Task: estimate the r2SCAN result for tantalum in place of an niobium atom in amorphous NbN (mean value over the sites sampled) (remark: not checked against measurements; a learned potential made the glass; sites were chosen for an easy hop of the host's atom).
Answer: E_bind to an adjacent Nb vacancy (> 0 for attraction) 0.07 eV, vacancy-mediated migration barrier into an adjacent Nb vacancy 1.46 eV and vacancy-assisted diffusion activation energy measured from the Nb self-diffusion value (difference of migration barriers, less the binding to the vacancy) -0.02 eV

Task: estimate the r2SCAN result for Y on Nb's site in amorphous Ni60Nb40 (mean over sites) (remark: not checked against measurements; a learned potential made the glass; only 1 site gave a value; sites were chosen for an easy hop of the host's atom).
Answer: E_bind to an adjacent Nb vacancy (> 0 for attraction) 0.26 eV and vacancy-mediated migration barrier into an adjacent Nb vacancy 0.11 eV